First-principles data

Mo3FrO8 [No. 164] / r²SCAN / net magnetic moment 0.0 μB per atom
AlCuS2 [No. 33] / r²SCAN / net magnetic moment 0.0 μB per atom
PtTa4Si [No. 125] / GGA-PBE / net magnetic moment 0.0 μB per atom
PtLiCs [No. 129] / r²SCAN / net magnetic moment 0.0 μB per atom
ordered Ga1.5Al1.5O3N [No. 166] / r²SCAN / net magnetic moment 0.0 μB per atom
LiSeO3F [No. 1] / r²SCAN / net magnetic moment 0.0 μB per atom
ZnMnSrAs2 [No. 164] / r2SCAN+rVV10 / net magnetic moment 0.0 μB per atom
NaBeTiCl7 [C2/m] / r2SCAN+U / net magnetic moment 0.0 μB per atom
Li6NCl3 [R3m] / r2SCANh / net magnetic moment 0.0 μB per atom
CuPO3 [No. 119] / GGA-PBE / net magnetic moment 0.0 μB per atom
cubic K2SiF6 / HSE / net magnetic moment 0.0 μB per atom
OsLaBa2O6 [No. 148] / HSE / net magnetic moment 0.0 μB per atom